Calculated properties

Compound	Space group	System	Method	Result
intermetallic Y2Rh3AuHg2	Cmmm	(221) slab	r2SCAN+rVV10	work function 4.30 eV
YCoGe (yttrium cobalt germanide)	Pnma	-	PBEsol	density 7.26 g/cm^3; E_hull (compound itself excluded from the hull) -22 meV per atom; electronic density of states at the Fermi level N(EF) 0.66 per eV per atom
LaYMgO4 (lanthanum yttrium magnesium oxide)	P21/c	-	r2SCAN	density 5.57 g/cm^3; E_hull (compound itself excluded from the hull) 82 meV per atom; cohesive energy 6.48 eV/atom
Mn2F5 (manganese fluoride)	Cmcm	-	r2SCAN+U	bulk modulus B0 79 GPa
WFe2	P63/mmc	(21-30) surface	r2SCAN	work function 4.28 eV
NaAgBiSnO6	C2	-	r2SCAN	bulk modulus B0 64 GPa
SrW2O7 (strontium tungsten oxide)	P-1	-	the learned potential PET-MAD, at its own relaxed structure and not DFT's	volume after relaxation with a machine learning potential 16.20 Å³ per atom; ML-potential energy of formation for structures optimised with the same potential -2.580 eV/atom; machine-learned force field energy above the hull of competing phases at MLFF-optimised geometries 86 meV per atom
GeMo2N4	Fdd2	-	r2SCAN	formation energy per atom -0.39 eV/atom